Computed values

## Si(100)-(2×1) with every dimer capped by one OH and one H, the OH groups aligned on one side of the row, S atom (in Cl2S, which has no bond to the surface; bonded to 2 Cl) of reacted SOCl2 (split into Cl2S (with no bond to the surface) and O (on Si)), adsorbed at a surface density of 0.85 × 10¹⁴ per cm²
r2SCAN on r2SCAN+rVV10 geometries results
remark: the surface is metastable, as it has a lower form; other products may be lower; less sure, as electrons probably drifted into a level that the hole pulls down; a charge-transfer final state, so the main line may lie higher
q_Bader(S) with the core hole (hole charge included): 0.33 e
screening electrons gained by the adsorbate with the core hole (Bader count, which overstates charge transfer): 0.60

## Ru [P63/mmc], S trapped at a vacancy, S in 9-fold Ru coordination
r²SCAN results
Bader charge on S: -0.53 e
sulfur atomic volume V from Bader partitioning: 13.8 Å³

## excess sulfur atom in a-WN, one structural model, energetically preferred site, distances to W: 2.33, 2.39, 2.46, 2.68 Å
r²SCAN results
remark: a most stable site has a host atom moved to another place, and a lower one may have been missed; a learned potential made the glass
Bader charge on S: -0.91 e
approximate volume change per added S atom: 6.6 Å³
largest displacement magnitude among host atoms (on N): 1.58 Å

## zinc blende ZnS [F-43m], Al-vacancy pair (Al_Zn–V_Zn), charge -1, atom: S with 1 Al at 2.21 Å and 2 Zn at 2.31 Å, 2.2 Å from the defect
r²SCAN results
ground-state Bader charge of S: -1.16 e
Δq_Bader(S) relative to the pristine bulk: -0.22 e